| Compound | Case | Theory | Remark | Binding energy (positive if bound) relative to 2 separate atoms of interstitial F 5.2 Å into the amorphous Al2O3 (Fermi level at the VBM of β-Ga2O3) [eV] |
|---|---|---|---|---|
| V_O–2F complex near the a-Al2O3/β-Ga2O3(-201) interface | a-Al2O3 side of interface 1, d = 1.1 Å | HSE06 | one site in one model; a lower structure may be missing; not checked against measurements | 4.81 |